formula  space group  case  functional  remark  ΔEf [eV]
B3 aluminum phosphide  -  neutral P(Al) center, 54-atom cell, P-rich  LDA  doubtful: it includes the strain energy of another functional's geometry  1.68
monoclinic GeSiN2O  P2_1  neutral V(N) center (next to 1 Ge and 2 Si), 30-atom cell, from the pure elements  PBEsol  doubtful  4.64
hexagonal Ti-Ag compound Ti3Ag  P6_3/mmc  neutral Ti(i) center, 24-atom cell, Ag-rich  LDA  doubtful: it includes the strain energy of another functional's geometry  0.02
trigonal WMoSe3Te  P3m1  neutral V(Te) center, 24-atom cell, from the pure elements  PBEsol  doubtful: it includes the strain energy of another functional's geometry  1.89
orthorhombic Rb2SnBr3Cl3  Fmm2  neutral V(Sn) center, 36-atom cell, from the pure elements  r²SCAN+rVV10  doubtful: it includes the strain energy of another functional's geometry  6.00
rhombohedral SbFeO3  R3m  neutral V(Fe) center, 30-atom cell, from the pure elements  PBEsol  -  3.54
tetragonal Al3As2Sb  I-4m2  neutral Al(i) center, 30-atom cell, from the pure elements  PET-OMAD-S (machine-learned potential)  -  1.69
orthorhombic SnGe3Si3  Imm2  neutral V(Sn) center (next to 2 Ge and 2 Si), 28-atom cell, from the pure elements  MACE-MPA-0 (machine-learned potential)  -  1.89
SrAu2Se4  I41/a  neutral H interstitial, 28-atom cell, from the pure elements  LDA  -  0.46
rhombohedral zirconium carbide (ZrC)  R3m  neutral V(Zr) center (site 2 of 2), 28-atom cell, C-rich  rev-vdW-DF2  -  5.00
monoclinic BST50 (BaSrTi2O6)  Cm  neutral V(Ti) center (site 2 of 2), 30-atom cell, from the pure elements  MACE-MPA-0+D3(BJ) (machine-learned potential)  -  14.15
hexagonal NbSeTe  P-6m2  neutral O(i) center, 24-atom cell, from the pure elements  PBE  doubtful: it includes the strain energy of another functional's geometry  -1.93
Ge3Si  R-3m  neutral Ge vacancy (site 2 of 3), under +1% of biaxial strain in the (0001) plane ({111} on the underlying cubic axes), 32-atom cell, Ge-rich  WC  doubtful: it includes the strain energy of another functional's geometry  2.34
InSbSeTe2  R3m  neutral Sb vacancy, 35-atom cell, from the pure elements  PBE+D3(BJ)  -  1.74
monoclinic tin silicide (SnSi7)  Pm  neutral V(Si) center (site 2 of 7), under -1% of biaxial strain in the (001) plane ({10-10} on the underlying hexagonal axes), 32-atom cell, Sn-rich  PET-MAD-S 1.6 (machine-learned potential)  -  1.92
rhombohedral tantalum vanadium boride (Ta2VB6)  R-3m  neutral v(V) center, 36-atom cell, from the pure elements  MACE-MPA-0 (machine-learned potential)  -  2.55
rhombohedral Al5N2PAs2  R3m  neutral V(Al) center (site 4 of 5), 30-atom cell, from the pure elements  PET-OMat-S (machine-learned potential)  -  2.22
TaNb2N3  Amm2  neutral Ta vacancy, 30-atom cell, from the pure elements  PET-OMat-S (machine-learned potential)  -  2.69
rhombohedral lanthanum gallate  R-3c  neutral Ga(La) center, 30-atom cell, from the pure elements  PBEsol  -  6.03
CoNiGeSi  Pmn21  neutral Si-on-Ge antisite, 32-atom cell, from the pure elements  PBEsol  -  -0.54
tetragonal Ga3As2P  I-4m2  neutral As(P) center, 30-atom cell, from the pure elements  LDA  doubtful: it includes the strain energy of another functional's geometry  0.10
SnGeSi4  P-1  neutral Si-on-Ge antisite, 36-atom cell, from the pure elements  PET-OMAD-S (machine-learned potential)  -  0.03
monoclinic PdSeS  P2_1/c  neutral V(S) center, 24-atom cell, from the pure elements  MACE-MPA-0 (machine-learned potential)  doubtful: it relaxed to a cell whose proportions differ from the given one's by over 8%  2.09
monoclinic Sn3Ge3N8  Pm  neutral V(Sn) center (site 1 of 3), 28-atom cell, from the pure elements  PET-OMat-S+D3(BJ) (machine-learned potential)  -  8.04